DFT results

## single zirconium atom substituted into the aluminum lattice 4.7 Å beneath the (111) face
r2SCAN+rVV10 on rescaled rev-vdW-DF2 geometries results
remark: the same calculation in rev-vdW-DF2 missed its lab check on pure metals
substitution energy (Zr taken from solid Zr, Al returned to solid Al): -1.35 eV

## α-Al2O3 (R-3c), interstitial Ir, charge +2, spin 1/2, about Ci symmetry, nucleus: Al with 6 O at 1.82 to 2.08 Å, 2.87 Å from the atom with the most spin, mean of 2 alike
r2SCAN on HSE06 geometries results
quadrupole coupling eQVzz/h of ²⁷Al: -2.30 MHz
net spin on the atom (in its Voronoi cell): -0.002 electrons

## Si₀.₅Ge₀.₅(100)-(2×1):H (one H per dimer atom), etch step (*Ge)2(*SiH)Ge• + F2(g) → (*Ge)2(*SiH)GeF + F(g) (the dangling bond taking F from F2), periodic slab with a lateral area of 1.22 nm²
rev-vdW-DF2//r2SCAN+rVV10 results
remark: not checked against measurements; one random arrangement of the alloy; other bonds change too
reaction energy (from the separated reactants to the separated products): -2.71 eV
reaction energy (from the separated reactants to the adsorbed products, before desorption): -6.61 eV
desorption energy of the gaseous product: 3.90 eV

## heavily doped GaSb (F-43m) with 3.12% substitution of Ga by Hg ([Hg] = 5.5×10²⁰ cm⁻³), neutral dopants in a periodic supercell, lattice constants fixed at the undoped r2SCAN+rVV10 values, without SOC
r2SCAN meta-GGA results
remark: the same calculation in HSE06 missed its lab check
calculated change in the band gap on doping (between the host-like band edges): -0.065 eV

## tungsten sulfide (WS₂), primary S recoil, 2H phase, CN = 3 (W), 150-atom supercell, T = 0 K, r2SCAN+rVV10 lattice parameters, v₀ ∥ [0.7 0.3 -1 0.48], 31° from a bond axis, miss distance 0.8 Å to the S atom 4.4 Å ahead
r2SCAN molecular dynamics results
farthest excursion of the struck atom (after a recoil of 6.91 eV): 0.92 Å
farthest excursion of the struck atom (after a recoil of 11.9 eV): 1.59 Å
farthest excursion of the struck atom (after a recoil of 14.3 eV): 2.43 Å
farthest excursion of the struck atom (after a recoil of 17.2 eV): 2.73 Å
farthest excursion of the struck atom (after a recoil of 20.6 eV): 2.06 Å
farthest excursion of the struck atom (after a recoil of 24.8 eV): 2.68 Å

## beta-Ga₂O₃ (C2/m), complex of a Ca-for-Ga substitution and a Ge-for-Ga substitution, charge +1, spin 1/2, on the Ga site with 4 O at a mean 1.84 Å and the Ga site with 6 O at a mean 2.00 Å, about C1 symmetry, nucleus: Ga with 6 O at 1.94 to 2.09 Å, 4.4 Å from the atom with the most spin
r2SCAN on HSE06 geometries results
quadrupole coupling eQVzz/h of ⁶⁹Ga: 12.0 MHz
net spin on the atom (in its Voronoi cell): 0.000 electrons

## gas-phase reaction Al(CH3)Cl2 → AlCl + CH3Cl
PBE0-D3(BJ) results
remark: the same calculation in ωB97M-V missed its lab check on main-group barriers
activation entropy at 298 K and 1 bar (one step): 7 J/(mol K)

## gas-phase dissociative electron attachment e⁻ + MoO2H(iPr-amd) → Mo(O)H(iPr-amd)⁻ + O, iPr-amd: N,N'-diisopropylacetamidinato
PBE0-D3(BJ)//ωB97X-D3(BJ) results
remark: not checked against measurements
thermochemical threshold energy at 0 K: 5.57 eV

## Pt (Fm3̄m), Rh substituting for Pt at an intrinsic stacking fault (ISF) on (111)
PBEsol on r2SCAN geometries results
remark: not checked against measurements; this method finds another magnetic state
segregation energy (on the site nearest the fault plane, negative if bound): 0.020 eV
segregation energy (on the lowest site near the fault, negative if bound): -0.015 eV

## zinc blende AlN with C on 2.08% of the anion sites and O on 2.08% of the anion sites, relaxed lattice, Al₄₈CN₄₆O simulation cell
DFT (PBEsol) results
remark: the same calculation in HSE06 missed its lab check
calculated band gap (counting any defect levels): 2.3 eV

## monoclinic ZrO₂ (P2₁/c), complex of a Ti-for-Zr substitution and an O vacancy defect, charge +1, spin 1/2, on the O site with 3 Zr at a mean 2.09 Å, about C1 symmetry, nucleus: O with 1 Ti at 1.95 Å and 2 Zr at 2.11 to 2.17 Å, 1.95 Å from the atom with the most spin
r2SCAN on HSE06 geometries results
net spin on the atom (in its Voronoi cell): -0.003 electrons

## amorphous Ga-Zn oxide (Ga:Zn = 2:1), O atom (bonded to 2 Ga and 1 Zn; 3.90 Å from the defect) at interstitial H (charge -1; as H on metal; nearest metals Ga at 1.7 Å, Zn at 1.8 Å, Ga at 2.2 Å, Zn at 3.0 Å and Ga at 3.1 Å)
HSE06 on r2SCAN geometries results
remark: such values missed their lab check; a learned potential made the glass; usually not the lowest form at this charge; the sign means little, as η is near 1
quadrupole coupling C_Q of ¹⁷O: -4.72 MHz

## monoclinic HfO₂ (1̄11) surface after fluorination (18.3 × 10¹⁴ F atoms/cm²), surface Hf atom (bonded to 3 O and 4 F, and to I of the adsorbate; 2.3 Å below the adsorbate-free surface's top heavy atom) beside intact adsorbed HfI4, at a coverage of 0.76/nm²
HSE06 ΔSCF on r2SCAN+rVV10 geometries results
remark: its lab check passed, but had no case like this; the surface is metastable, as it has a lower form; at best metastable, as a reacted form is lower; a bond of the surface opens; less sure, as electrons probably drifted into a level that the hole pulls down; less sure for a transition metal in a compound
core-level Hf 4f7/2 binding-energy shift (relative to the substrate's own line): 0.76 eV

## a free-standing (110) film of 6 cation layers cut from rutile (P42/mnm) TiO2, 2×1 cell, bare, doped with 2 Gd for Ti and 1 O vacancy per 38 Å² cell, dopants in the second cation layer
one-shot HSE06 on r2SCAN+rVV10 orbitals and geometries results
remark: not checked against measurements
solution energy (taking up bixbyite Gd2O3 and giving off rutile TiO2): 0.364 eV per Gd

## interstitial H in amorphous In-W-Zn oxide (In:W:Zn = 3:1:2), 155-atom sample no. 5
HSE06 (relaxed in HSE06) + transition-state theory with r2SCAN prefactors results
remark: a learned potential made the glass; the activation energy is too high, to judge by measurements on In-Ga-Zn oxides
activation energy of the defect's diffusivity (charge +1, 100 to 400 °C): 1.18 eV
log10 of the diffusivity's Arrhenius prefactor in cm²/s (charge +1, 100 to 400 °C): -2.0

## bare Ge(100)-p(2×2) surface with asymmetric dimers, one impact of a neutral 50 eV Ar atom, incident perpendicular to a 0 K slab, targeted 0.1 Å from the uppermost Ge atom, undeflected path passing 0.10 Å from a top Ge atom and 1.87 Å from one 1.6 Å below the top, depths positive below and negative above the uppermost host atom
r2SCAN molecular dynamics results
remark: the slab is thin for this impact; one trajectory, not a mean
depth of the projectile (at 33.7 fs): -1.51 Å
depth of the projectile (at 47.5 fs): -2.09 Å
depth of the projectile (at 62 fs): -2.71 Å